First-principles data

InAlO3 (space group P6_3/mmc, hexagonal); GGA-PBEsol; calculated density: 5.767 g/cm³; average nearest-neighbor distance: 1.940 angstrom; cell length a: 3.256 angstrom; cell length c: 11.91 angstrom; avg. distance from Al to its 5 NNs: 1.881 angstrom
RuPd (space group R-3m, rhombohedral), 1 + 1 superlattice; GGA-PBEsol; V/N: 14 A^3/atom
Al2LaYO6 (space group R32, rhombohedral), 1 + 1 superlattice; MACE-MPA-0 (machine-learned potential); V/N: 11 A^3/atom
MoGeSi (space group I4mm, tetragonal); LDA; V/N: 14 A^3/atom
TiReS2TeSe (space group P3m1, trigonal), 1 + 1 superlattice; r2SCAN+rVV10; density of states within about 0.4 eV of the Fermi energy: 0.671 states/eV per atom
bismuth(III) oxychloride (space group P4/nmm, tetragonal); GGA-PBE (remark: doubtful: it includes the strain energy of another functional's geometry); formation energy: -1.2 eV atom⁻¹; vs measured: formation enthalpy = -366.9 kJ/mol (298.15 K)
magnesium diiodide, two-dimensional crystal; HSE06; electron affinity (EA): 2.4 eV
HfZrCN (space group P3m1, trigonal); GGA-PBEsol (remark: doubtful: it includes the strain energy of another functional's geometry); formation energy: -1.3 eV atom⁻¹
MnCoPt2Pd2Ni2 (space group Pmmm, orthorhombic), 1 + 1 superlattice; PET-OMat-S (machine-learned potential); formation energy: -0.1 eV atom⁻¹
Sb2SeTe2, two-dimensional crystal; HSE06@PBE (remark: doubtful); electron affinity (EA): 4.3 eV
Co3Si2 (space group P-6m2); GGA-PBEsol; V/N: 11 A^3/atom
CdCl2, sheet; HSE06; ionization potential (IP): 8.9 eV